Simulation summary

Within derived from HSE06, and from the study of doping limits (r2SCAN, against HSE06's band edges), Ga2Ti2Sn2O9 in Pbam is found to have a separation of the n-type and p-type Fermi-level pinning energies of 0.15 eV.

NaInGeSe4 in P1 was studied in derived from HSE06, and from the study of doping limits (r2SCAN+rVV10, against HSE06's band edges), where its separation of the n-type and p-type Fermi-level pinning energies equals 0.28 eV.

ZnWN2 in P6_3/mmc was studied in derived from HSE06, and from the study of doping limits (r2SCAN, against HSE06's band edges), where its separation of the n-type and p-type Fermi-level pinning energies equals 0.78 eV.

Within derived from HSE06, and from the study of doping limits (r2SCAN, against HSE06's band edges), CuSc3SiS7 in P6_3 is found to have a separation of the n-type and p-type Fermi-level pinning energies of 0.91 eV.

Within derived from HSE06, and from the study of doping limits (r2SCAN+rVV10, against HSE06's band edges), Rb2SbH in I4mm is found to have a separation of the n-type and p-type Fermi-level pinning energies of 0.92 eV.

LiMg3Ga3Te8 in P-4 was studied in derived from HSE06, and from the study of doping limits (r2SCAN, against HSE06's band edges), where its separation of the n-type and p-type Fermi-level pinning energies equals 0.68 eV.

LiAg2Mg4In2AlS10 in C2 was studied in derived from HSE06, and from the study of doping limits (r2SCAN, against HSE06's band edges), where its separation of the n-type and p-type Fermi-level pinning energies equals 0.82 eV.

Within derived from HSE06, and from the study of doping limits (r2SCAN, against HSE06's band edges), Mg3Ga4Al2Te12 in P1 is found to have a separation of the n-type and p-type Fermi-level pinning energies of 0.61 eV.

Na2MgSnS4 in P2/m was studied in derived from HSE06, and from the study of doping limits (r2SCAN+rVV10, against HSE06's band edges), where its separation of the n-type and p-type Fermi-level pinning energies equals 1.35 eV.

Within derived from HSE06, and from the study of doping limits (r2SCAN+rVV10, against HSE06's band edges), InGa4Sb5 in R3m is found to have a separation of the n-type and p-type Fermi-level pinning energies of 1.74 eV.

Within derived from HSE06, and from the study of doping limits (r2SCAN, against HSE06's band edges), AlSi29C29N in Cm is found to have a separation of the n-type and p-type Fermi-level pinning energies of 1.62 eV.

Within derived from HSE06, and from the study of doping limits (r2SCAN, against HSE06's band edges), Li4MgN2 in C2/m is found to have a separation of the n-type and p-type Fermi-level pinning energies of 0.85 eV.

Within derived from HSE06, and from the study of doping limits (r2SCAN+rVV10, against HSE06's band edges), Li2ZnSe2 in P-4m2 is found to have a separation of the n-type and p-type Fermi-level pinning energies of 1.44 eV.

CaMg7Si8As16 in P1 was studied in derived from HSE06, and from the study of doping limits (r2SCAN, against HSE06's band edges), where its separation of the n-type and p-type Fermi-level pinning energies equals 0.96 eV.

Within derived from HSE06, and from the study of doping limits (r2SCAN+rVV10, against HSE06's band edges), orthorhombic silicon diphosphide in Pnma is found to have a separation of the n-type and p-type Fermi-level pinning energies of 2.46 eV.

Within derived from HSE06, and from the study of doping limits (r2SCAN, against HSE06's band edges), Tl9GaTi3O12 in P1 is found to have a separation of the n-type and p-type Fermi-level pinning energies of 0.58 eV.